Mg on In's site with added H near the interface of amorphous HfO2 on amorphous In3GaZn2O8 (3.2 Å into the amorphous In3GaZn2O8 from interface 1) was studied in HSE06 (remark: one site in one model; not checked against measurements), where its DFT reaction energy of passivation against H$_2$ molecules, E$_F$ at mid-gap in amorphous In$_3$GaZn$_2$O$_8$ (negative values exothermic) equals -1.88 eV.

Within HISS, oxygen-vacancy–hydrogen complex near the interface of an amorphous Al$_2$O$_3$ film on amorphous InGaZn$_4$O$_7$ (2.2 Å into the a-InGaZn$_4$O$_7$ from interface 1) (remark: one site in one model; a lower structure may be missing; the passivant doesn't stay bonded at the defect; includes a wider rearrangement of the stack; its depth differs with its charge; not checked against measurements) is found to have a DFT reaction energy of passivation against H$_2$ molecules, E$_F$ at mid-gap in amorphous InGaZn$_4$O$_7$ (negative values exothermic) of -1.24 eV.

Within r2SCAN, model 2 of the a-SiO$_2$/a-InGaZnO$_4$ interface with a nearby O vacancy and added H (2.1 Å into the a-InGaZnO$_4$ from interface 2) (remark: one site in one model; a lower structure may be missing; the passivant doesn't stay bonded at the defect; its depth differs with its charge; not checked against measurements) is found to have a DFT reaction energy of passivation against H$_2$ molecules, E$_F$ at mid-gap in amorphous InGaZnO$_4$ (negative values exothermic) of -1.12 eV.

Within HSE06+D3(BJ), a near-interface O dangling-bond defect (O bonded to two Hf) with additional H in a-HfO$_2$/monolayer WSe$_2$ (1.5 Å into the a-HfO$_2$ from interface 1) (remark: one site in one model; a lower structure may be missing; not checked against measurements) is found to have a passivation reaction energy (negative if exothermic) exchanging atoms with H2 molecules (Fermi level at mid-gap of monolayer WSe2) of -0.85 eV.

oxygen-vacancy–hydrogen complex near the interface of an amorphous Al$_2$O$_3$ film on amorphous InGaZnO$_4$ (0.6 Å into the a-Al$_2$O$_3$ from interface 1) was studied in HISS (remark: one site in one model; a lower structure may be missing; the passivant doesn't stay bonded at the defect; its depth differs with its charge; not checked against measurements), where its DFT reaction energy of passivation against H$_2$ molecules, E$_F$ at mid-gap in amorphous InGaZnO$_4$ (negative values exothermic) equals -1.90 eV.